Computed values

[RPBE on r²SCAN+rVV10 geometries] shorted Hf₀.₅Zr₀.₅O₂-based FeCAP (Pca21 phase, (001) orientation) with CoSi₂(001) electrodes terminated by silicon, 8 cation planes thick, ordered alloy, fluorite-type CoSi2 strained to fit the film, abrupt single-domain model, polarization counted from cubic fluorite, with 1/2 F added for each outermost cation at its top interface, polarized away from the top interface (remark: not checked against measurements; the electrode is strained by up to 5.1%; an electrode reconstructed): out-of-plane electric field in the film (negative if it opposes the polarization) = 0.2 MV/cm
[LC-ωPBE-D3(BJ)/SMD//B3LYP-D4] aqueous-phase reaction SiF₃-OSiH₃ + H2O (+ CH3COOH) breaking the Si-O bond (cluster model of SiO₂), 3 additional explicit water molecules, 1 M etchant, associative mechanism (remark: this method missed its lab check): Gibbs energy of the fourth transition state relative to the separated reactants (Si-O breaks, 25 °C) = 27.1 kJ/mol, Gibbs energy of the product complex relative to the separated reactants (25 °C) = 17.4 kJ/mol
[HSE06 (partly with r²SCAN force constants) + T-matrix] wurtzite gallium mononitride (space group P6₃mc), Ru incorporated on the Ga sublattice, in the q = +1 charge state (remark: not checked against measurements; the defect's scattering is probably a little low; a charged defect's resonance can depend on the cell's size; from a small supercell, whose images affect the defect strongly): lowest resonant phonon-scattering frequency (sharp or broad, from the scattering phase shifts) = 3.5 THz
[DD-PBE0 on HSE06 geometries] wurtzite ZnO (space group P63mc), Bi on Zn's site, charge +2, spin 1/2, about C3v symmetry, nucleus: Bi with 4 O at 2.10 to 2.11 Å, part of the defect, 2.1 Å from the atom with the most spin (remark: the isotropic part lacks core polarization): isotropic ²⁰⁹Bi hyperfine coupling a = 19177 MHz, axial ²⁰⁹Bi hyperfine coupling b (A∥ = a + 2b) = 11.7 MHz